r²SCAN + transition-state theory gives V_O in a-InGaZnO$_4$ (cooling rate 3 K/ps) (realization no. 5 of the 168-atom cell) (remark: a learned potential made the glass; not checked against measurements) a log10 of the defect's diffusivity in cm²/s (at 100 °C, Fermi level at the conduction band minimum, with trapping at charge 0) of -22.8, a log10 of the defect's diffusivity in cm²/s (at 200 °C, Fermi level at the conduction band minimum, with trapping at charge 0) of -18.1, a log10 of the defect's diffusivity in cm²/s (at 300 °C, Fermi level at the conduction band minimum, with trapping at charge 0) of -15.1 and a log10 of the defect's diffusivity in cm²/s (at 400 °C, Fermi level at the conduction band minimum, with trapping at charge 0) of -13.0.

HISS + transition-state theory with r²SCAN prefactors predicts that H_i in a-In-Ga-Zn-O (In:Ga:Zn = 3:1:2) (sample-averaged value) (remark: a learned potential made the glass; the activation energy is too high, to judge by measurements) has a log10 of the defect's diffusivity in cm²/s (charge +1, at 100 °C) of -18.4, a log10 of the defect's diffusivity in cm²/s (charge +1, at 200 °C) of -14.8, a log10 of the defect's diffusivity in cm²/s (charge +1, at 300 °C) of -12.5 and a log10 of the defect's diffusivity in cm²/s (charge +1, at 400 °C) of -10.8.

r²SCAN + transition-state theory predicts that oxygen vacancy in amorphous Ga$_2$O$_3$ (realization no. 5 of the 180-atom cell) (remark: a learned potential made the glass; not checked against measurements) has a log10 of the defect's diffusivity in cm²/s (at 100 °C, Fermi level at the conduction band minimum, with trapping at charge 0) of -26.6, a log10 of the defect's diffusivity in cm²/s (at 200 °C, Fermi level at the conduction band minimum, with trapping at charge 0) of -21.2, a log10 of the defect's diffusivity in cm²/s (at 300 °C, Fermi level at the conduction band minimum, with trapping at charge 0) of -17.7 and a log10 of the defect's diffusivity in cm²/s (at 400 °C, Fermi level at the conduction band minimum, with trapping at charge 0) of -15.2.

HISS + transition-state theory with r²SCAN prefactors gives interstitial H in amorphous In-Ga oxide (In:Ga = 2:1) (180-atom sample no. 2) (remark: a learned potential made the glass; the activation energy is too high, to judge by measurements) a log10 of the defect's diffusivity in cm²/s (charge +1, at 100 °C) of -17.7, a log10 of the defect's diffusivity in cm²/s (charge +1, at 200 °C) of -14.2, a log10 of the defect's diffusivity in cm²/s (charge +1, at 300 °C) of -11.9 and a log10 of the defect's diffusivity in cm²/s (charge +1, at 400 °C) of -10.4.

HSE06 + transition-state theory with r²SCAN prefactors gives V_O defect in amorphous In-Ga-Zn oxide, In/Ga/Zn = 4/2/3 (realization no. 3 of the 168-atom cell) (remark: a learned potential made the glass; not checked against measurements; corrected for the glass's own relaxation) a log10 of the defect's diffusivity in cm²/s (charge +2, at 100 °C) of -22.8, a log10 of the defect's diffusivity in cm²/s (charge +2, at 200 °C) of -18.2, a log10 of the defect's diffusivity in cm²/s (charge +2, at 300 °C) of -15.1 and a log10 of the defect's diffusivity in cm²/s (charge +2, at 400 °C) of -12.8.

r²SCAN + transition-state theory gives H_i in a-In-Ga-Zn-O (In:Ga:Zn = 3:2:1) (realization no. 5 of the 174-atom cell) (remark: a learned potential made the glass; the activation energy is too high, to judge by measurements) a log10 of the defect's diffusivity in cm²/s (charge +1, at 100 °C) of -15.2, a log10 of the defect's diffusivity in cm²/s (charge +1, at 200 °C) of -12.4, a log10 of the defect's diffusivity in cm²/s (charge +1, at 300 °C) of -10.7 and a log10 of the defect's diffusivity in cm²/s (charge +1, at 400 °C) of -9.4.

DD-PBE0 + transition-state theory with r²SCAN prefactors gives interstitial H in amorphous In-Ga-Zn oxide (In:Ga:Zn = 1:1:4) (156-atom sample no. 3) (remark: a learned potential made the glass; the activation energy is too high, to judge by measurements) a log10 of the defect's diffusivity in cm²/s (charge +1, at 100 °C) of -16.4, a log10 of the defect's diffusivity in cm²/s (charge +1, at 200 °C) of -13.3, a log10 of the defect's diffusivity in cm²/s (charge +1, at 300 °C) of -11.3 and a log10 of the defect's diffusivity in cm²/s (charge +1, at 400 °C) of -9.9.

HSE06 (relaxed in HSE06) + transition-state theory with r²SCAN prefactors predicts that amorphous gallium zinc oxide (Ga:Zn = 2:1 in atomic ratio) with interstitial hydrogen (realization no. 2 of the 168-atom cell) (remark: a learned potential made the glass; the activation energy is too high, to judge by measurements) has a log10 of the defect's diffusivity in cm²/s (at 100 °C, Fermi level at the conduction band minimum, with trapping at charge -1) of -18.1, a log10 of the defect's diffusivity in cm²/s (at 200 °C, Fermi level at the conduction band minimum, with trapping at charge -1) of -14.5, a log10 of the defect's diffusivity in cm²/s (at 300 °C, Fermi level at the conduction band minimum, with trapping at charge -1) of -12.2 and a log10 of the defect's diffusivity in cm²/s (at 400 °C, Fermi level at the conduction band minimum, with trapping at charge -1) of -10.6.

r²SCAN + transition-state theory gives V_O defect in amorphous In-Ga-Zn oxide, In/Ga/Zn = 1/3/2 (realization no. 5 of the 168-atom cell) (remark: a learned potential made the glass; not checked against measurements) a log10 of the defect's diffusivity in cm²/s (charge +2, at 100 °C) of -22.1, a log10 of the defect's diffusivity in cm²/s (charge +2, at 200 °C) of -17.6, a log10 of the defect's diffusivity in cm²/s (charge +2, at 300 °C) of -14.7 and a log10 of the defect's diffusivity in cm²/s (charge +2, at 400 °C) of -12.6.

HSE06 (relaxed in HSE06) + transition-state theory with r²SCAN prefactors gives H_i in a-In-Ga-Zn-O (In:Ga:Zn = 1:4:1) (sample-averaged value) (remark: a learned potential made the glass; the activation energy is too high, to judge by measurements) a log10 of the defect's diffusivity in cm²/s (at 100 °C, Fermi level at the conduction band minimum, with trapping at charge -1) of -20.1, a log10 of the defect's diffusivity in cm²/s (at 200 °C, Fermi level at the conduction band minimum, with trapping at charge -1) of -16.2, a log10 of the defect's diffusivity in cm²/s (at 300 °C, Fermi level at the conduction band minimum, with trapping at charge -1) of -13.6 and a log10 of the defect's diffusivity in cm²/s (at 400 °C, Fermi level at the conduction band minimum, with trapping at charge -1) of -11.8.

HISS + transition-state theory with r²SCAN prefactors predicts that V_O defect in amorphous In-Ga-Zn oxide, In/Ga/Zn = 2/1/1 (realization no. 3 of the 171-atom cell) (remark: a learned potential made the glass; not checked against measurements; the highest saddle's energy is only estimated) has a log10 of the defect's diffusivity in cm²/s (charge +2, at 100 °C) of -20.0, a log10 of the defect's diffusivity in cm²/s (charge +2, at 200 °C) of -15.7, a log10 of the defect's diffusivity in cm²/s (charge +2, at 300 °C) of -12.9 and a log10 of the defect's diffusivity in cm²/s (charge +2, at 400 °C) of -11.0.

r²SCAN + transition-state theory gives amorphous gallium zinc oxide (Ga:Zn = 1:2 in atomic ratio) with interstitial hydrogen (realization no. 1 of the 156-atom cell) (remark: a learned potential made the glass; the activation energy is too high, to judge by measurements) a log10 of the defect's diffusivity in cm²/s (at 100 °C, Fermi level at the conduction band minimum, with trapping at charge -1) of -17.6, a log10 of the defect's diffusivity in cm²/s (at 200 °C, Fermi level at the conduction band minimum, with trapping at charge -1) of -14.4, a log10 of the defect's diffusivity in cm²/s (at 300 °C, Fermi level at the conduction band minimum, with trapping at charge -1) of -12.2 and a log10 of the defect's diffusivity in cm²/s (at 400 °C, Fermi level at the conduction band minimum, with trapping at charge -1) of -10.8.

DD-PBE0 + transition-state theory with r²SCAN prefactors predicts that an O vacancy in amorphous In-Ga-Zn oxide (In:Ga:Zn = 1:1:2) (162-atom sample no. 1) (remark: a learned potential made the glass; not checked against measurements; corrected for the glass's own relaxation) has a log10 of the defect's diffusivity in cm²/s (charge +2, at 100 °C) of -18.5, a log10 of the defect's diffusivity in cm²/s (charge +2, at 200 °C) of -15.0, a log10 of the defect's diffusivity in cm²/s (charge +2, at 300 °C) of -12.8 and a log10 of the defect's diffusivity in cm²/s (charge +2, at 400 °C) of -11.3.

r²SCAN + transition-state theory predicts that an O vacancy in amorphous In-Ga-Zn oxide (In:Ga:Zn = 2:3:1) (174-atom sample no. 5) (remark: a learned potential made the glass; not checked against measurements) has a log10 of the defect's diffusivity in cm²/s (charge +2, at 100 °C) of -19.9, a log10 of the defect's diffusivity in cm²/s (charge +2, at 200 °C) of -16.1, a log10 of the defect's diffusivity in cm²/s (charge +2, at 300 °C) of -13.6 and a log10 of the defect's diffusivity in cm²/s (charge +2, at 400 °C) of -11.9.

DD-PBE0 + transition-state theory with r²SCAN prefactors predicts that amorphous indium zinc oxide (In:Zn = 2:1 in atomic ratio) with interstitial hydrogen (realization no. 5 of the 168-atom cell) (remark: a learned potential made the glass; the activation energy is too high, to judge by measurements) has a log10 of the defect's diffusivity in cm²/s (charge +1, at 100 °C) of -19.4, a log10 of the defect's diffusivity in cm²/s (charge +1, at 200 °C) of -15.5, a log10 of the defect's diffusivity in cm²/s (charge +1, at 300 °C) of -13.0 and a log10 of the defect's diffusivity in cm²/s (charge +1, at 400 °C) of -11.2.

DD-PBE0 + transition-state theory with r²SCAN prefactors predicts that amorphous indium zinc oxide (In:Zn = 1:3 in atomic ratio) with interstitial hydrogen (realization no. 7 of the 153-atom cell) (remark: a learned potential made the glass; the activation energy is too high, to judge by measurements) has a log10 of the defect's diffusivity in cm²/s (charge +1, at 100 °C) of -18.2, a log10 of the defect's diffusivity in cm²/s (charge +1, at 200 °C) of -14.4, a log10 of the defect's diffusivity in cm²/s (charge +1, at 300 °C) of -11.9 and a log10 of the defect's diffusivity in cm²/s (charge +1, at 400 °C) of -10.2.

HISS + transition-state theory with r²SCAN prefactors predicts that V_O in amorphous In-Zn-O (In:Zn = 1:1 at. ratio) (sample-averaged value) (remark: a learned potential made the glass; not checked against measurements) has a log10 of the defect's diffusivity in cm²/s (charge +2, at 100 °C) of -20.3, a log10 of the defect's diffusivity in cm²/s (charge +2, at 200 °C) of -16.3, a log10 of the defect's diffusivity in cm²/s (charge +2, at 300 °C) of -13.8 and a log10 of the defect's diffusivity in cm²/s (charge +2, at 400 °C) of -12.1.

HSE06 + transition-state theory with r²SCAN prefactors predicts that H_i in a-In-Ga-Zn-O (In:Ga:Zn = 2:1:3) (realization no. 1 of the 162-atom cell) (remark: a learned potential made the glass; the activation energy is too high, to judge by measurements) has a log10 of the defect's diffusivity in cm²/s (charge +1, at 100 °C) of -20.0, a log10 of the defect's diffusivity in cm²/s (charge +1, at 200 °C) of -16.1, a log10 of the defect's diffusivity in cm²/s (charge +1, at 300 °C) of -13.6 and a log10 of the defect's diffusivity in cm²/s (charge +1, at 400 °C) of -11.8.

HSE06 + transition-state theory with r²SCAN prefactors predicts that an O vacancy in amorphous In-Ga-Zn oxide (In:Ga:Zn = 1:2:1) (171-atom sample no. 3) (remark: a learned potential made the glass; not checked against measurements; the highest saddle's energy is only estimated; corrected for the glass's own relaxation) has a log10 of the defect's diffusivity in cm²/s (at 100 °C, Fermi level at the conduction band minimum, with trapping at charge 0) of -22.8, a log10 of the defect's diffusivity in cm²/s (at 200 °C, Fermi level at the conduction band minimum, with trapping at charge 0) of -18.4, a log10 of the defect's diffusivity in cm²/s (at 300 °C, Fermi level at the conduction band minimum, with trapping at charge 0) of -15.6 and a log10 of the defect's diffusivity in cm²/s (at 400 °C, Fermi level at the conduction band minimum, with trapping at charge 0) of -13.5.

r²SCAN + transition-state theory gives V_O in amorphous In-Ga-O (In:Ga = 1:5 at. ratio) (sample-averaged value) (remark: a learned potential made the glass; not checked against measurements) a log10 of the defect's diffusivity in cm²/s (at 100 °C, Fermi level at the conduction band minimum, with trapping at charge 0) of -22.1, a log10 of the defect's diffusivity in cm²/s (at 200 °C, Fermi level at the conduction band minimum, with trapping at charge 0) of -17.8, a log10 of the defect's diffusivity in cm²/s (at 300 °C, Fermi level at the conduction band minimum, with trapping at charge 0) of -15.0 and a log10 of the defect's diffusivity in cm²/s (at 400 °C, Fermi level at the conduction band minimum, with trapping at charge 0) of -13.0.

r²SCAN + transition-state theory predicts that amorphous gallium zinc oxide (Ga:Zn = 1:1 in atomic ratio) with interstitial hydrogen (realization no. 7 of the 162-atom cell) (remark: a learned potential made the glass; the activation energy is too high, to judge by measurements) has a log10 of the defect's diffusivity in cm²/s (at 100 °C, Fermi level at the conduction band minimum, with trapping at charge -1) of -18.6, a log10 of the defect's diffusivity in cm²/s (at 200 °C, Fermi level at the conduction band minimum, with trapping at charge -1) of -15.0, a log10 of the defect's diffusivity in cm²/s (at 300 °C, Fermi level at the conduction band minimum, with trapping at charge -1) of -12.6 and a log10 of the defect's diffusivity in cm²/s (at 400 °C, Fermi level at the conduction band minimum, with trapping at charge -1) of -11.0.

HISS + transition-state theory with r²SCAN prefactors predicts that V_O in amorphous In-Ga-O (In:Ga = 1:1 at. ratio) (realization no. 1 of the 180-atom cell) (remark: a learned potential made the glass; not checked against measurements; the highest saddle's energy is only estimated) has a log10 of the defect's diffusivity in cm²/s (charge +2, at 100 °C) of -25.8, a log10 of the defect's diffusivity in cm²/s (charge +2, at 200 °C) of -20.7, a log10 of the defect's diffusivity in cm²/s (charge +2, at 300 °C) of -17.4 and a log10 of the defect's diffusivity in cm²/s (charge +2, at 400 °C) of -15.0.

HISS + transition-state theory with r²SCAN prefactors gives V_O defect in amorphous In-Ga-Zn oxide, In/Ga/Zn = 10/1/1 (realization no. 1 of the 177-atom cell) (remark: a learned potential made the glass; not checked against measurements) a log10 of the defect's diffusivity in cm²/s (charge +2, at 100 °C) of -21.1, a log10 of the defect's diffusivity in cm²/s (charge +2, at 200 °C) of -16.7, a log10 of the defect's diffusivity in cm²/s (charge +2, at 300 °C) of -13.8 and a log10 of the defect's diffusivity in cm²/s (charge +2, at 400 °C) of -11.9.

HSE06 (relaxed in HSE06) + transition-state theory with r²SCAN prefactors predicts that V_O in amorphous Ga-Zn-O (Ga:Zn = 5:1 at. ratio) (realization no. 6 of the 174-atom cell) (remark: a learned potential made the glass; not checked against measurements) has a log10 of the defect's diffusivity in cm²/s (at 100 °C, Fermi level at the conduction band minimum, with trapping at charge 0) of -36.0, a log10 of the defect's diffusivity in cm²/s (at 200 °C, Fermi level at the conduction band minimum, with trapping at charge 0) of -28.3, a log10 of the defect's diffusivity in cm²/s (at 300 °C, Fermi level at the conduction band minimum, with trapping at charge 0) of -23.2 and a log10 of the defect's diffusivity in cm²/s (at 400 °C, Fermi level at the conduction band minimum, with trapping at charge 0) of -19.6.

r²SCAN + transition-state theory predicts that H_i in a-In-Ga-Zn-O (In:Ga:Zn = 3:1:1) (realization no. 1 of the 168-atom cell) (remark: a learned potential made the glass; the activation energy is too high, to judge by measurements) has a log10 of the defect's diffusivity in cm²/s (charge +1, at 100 °C) of -18.2, a log10 of the defect's diffusivity in cm²/s (charge +1, at 200 °C) of -14.6, a log10 of the defect's diffusivity in cm²/s (charge +1, at 300 °C) of -12.3 and a log10 of the defect's diffusivity in cm²/s (charge +1, at 400 °C) of -10.7.

r²SCAN + transition-state theory predicts that oxygen vacancy in amorphous In$_2$O$_3$ (realization no. 5 of the 180-atom cell) (remark: a learned potential made the glass; not checked against measurements) has a log10 of the defect's diffusivity in cm²/s (charge +2, at 100 °C) of -16.5, a log10 of the defect's diffusivity in cm²/s (charge +2, at 200 °C) of -13.3, a log10 of the defect's diffusivity in cm²/s (charge +2, at 300 °C) of -11.2 and a log10 of the defect's diffusivity in cm²/s (charge +2, at 400 °C) of -9.7.

HSE06 (relaxed in HSE06) + transition-state theory with r²SCAN prefactors gives interstitial H in amorphous In-Ga-Zn oxide (In:Ga:Zn = 1:3:6) (154-atom sample no. 2) (remark: a learned potential made the glass; the activation energy is too high, to judge by measurements) a log10 of the defect's diffusivity in cm²/s (charge +1, at 100 °C) of -18.1, a log10 of the defect's diffusivity in cm²/s (charge +1, at 200 °C) of -14.4, a log10 of the defect's diffusivity in cm²/s (charge +1, at 300 °C) of -12.0 and a log10 of the defect's diffusivity in cm²/s (charge +1, at 400 °C) of -10.3.

HSE06 + transition-state theory with r²SCAN prefactors gives H_i in a-In-Ga-Zn-O (In:Ga:Zn = 2:2:1) (realization no. 2 of the 168-atom cell) (remark: a learned potential made the glass; the activation energy is too high, to judge by measurements) a log10 of the defect's diffusivity in cm²/s (charge +1, at 100 °C) of -20.3, a log10 of the defect's diffusivity in cm²/s (charge +1, at 200 °C) of -16.2, a log10 of the defect's diffusivity in cm²/s (charge +1, at 300 °C) of -13.5 and a log10 of the defect's diffusivity in cm²/s (charge +1, at 400 °C) of -11.7.

HISS + transition-state theory with r²SCAN prefactors predicts that V_O defect in amorphous In-Ga-Zn oxide, In/Ga/Zn = 4/1/1 (sample-averaged value) (remark: a learned potential made the glass; not checked against measurements) has a log10 of the defect's diffusivity in cm²/s (charge +2, at 100 °C) of -22.5, a log10 of the defect's diffusivity in cm²/s (charge +2, at 200 °C) of -17.9, a log10 of the defect's diffusivity in cm²/s (charge +2, at 300 °C) of -15.0 and a log10 of the defect's diffusivity in cm²/s (charge +2, at 400 °C) of -12.9.